Computed values

HSE06-D3(BJ)//r²SCAN+rVV10 predicts that the etch step (*Si)2(*SiH)SiH + MeOH(g) → (*Si)2(*SiH)Si(OCH3) + H2(g) (MeOH replacing H) on Si(100) 2×1 with both atoms of every dimer bearing one H (1.18 nm² slab cell) (remark: not checked against measurements) has an E_ads before reaction (negative = bound) of -0.28 eV, a net reaction energy including product desorption, relative to the separated reactants of -0.64 eV, an energy of reaction from the isolated reactants to the adsorbed products, without desorption of -0.71 eV and a desorption energy (E_des) of the gas-phase product of 0.08 eV.
ωB97M-V//r²SCAN+rVV10 with a CCSD(T) cluster correction predicts that the etch step (*O)2SiF2 + HCOOH(g) → (*O)SiF2(OCHO) + *OH (HCOOH breaking the Si-O back bond) on hydroxylated α-quartz SiO2(0001) surface with a geminal silanol density of 9.7 OH/nm² (1.44 nm² slab cell) (remark: not checked against measurements) has an E_ads before reaction (negative = bound) of -0.70 eV and a reaction energy ΔEr from the isolated reactants to the product of 0.65 eV.